{"formula": "A15 Nb3Te", "case": "S_{Te} defect, 1 of 16 replaced", "xc": "DFT (PBEsol)", "D(E) averaged from about 0.4 eV below to about 0.4 eV above E_F [states/eV per atom]": 0.535}
{"formula": "LaZrCu", "sg": "Cmcm, no. 63", "case": "(001) surface, 12.3 Å thick", "xc": "SOGGA", "remark": "doubtful: it includes the strain energy of another functional's geometry", "surface energy [J/m²]": 1.34}
{"formula": "La6Ag2Zn", "sg": "P-3m1", "case": "(11-20) surface, 10.9 Å film", "xc": "r2SCAN meta-GGA", "workfunction [eV]": 2.89}
{"formula": "MgPb3S4", "sg": "C2/m, no. 12", "xc": "WC", "computed HOMO-LUMO energy gap ΔE_HL [eV]": 0.000}
{"formula": "BaAu2SnS4", "sg": "I222, no. 23", "case": "P_{S} defect, 1 of 16 replaced", "xc": "r²SCAN+D3(BJ)", "remark": "doubtful: it includes the strain energy of another functional's geometry", "ΔE_sub [eV]": 1.67}
{"formula": "GaAlN2", "case": "(010) film, about 8 Å thick, with In for the outermost Ga", "xc": "r2SCAN meta-GGA", "valence band maximum below the vacuum level [eV]": 3.82}
{"formula": "Ba2CuWO6", "sg": "I4/mmm", "case": "neutral O vacancy (6-fold site), 30-atom cell, from the pure elements", "xc": "r²SCAN+D3(BJ)-ATM", "remark": "doubtful: it includes the strain energy of another functional's geometry", "formation enthalpy [eV]": 3.38}
{"formula": "Sb2Te2Se3", "sg": "C2/m, no. 12", "xc": "rev-vdW-DF2", "ΔH_f [eV atom⁻¹]": -0.05}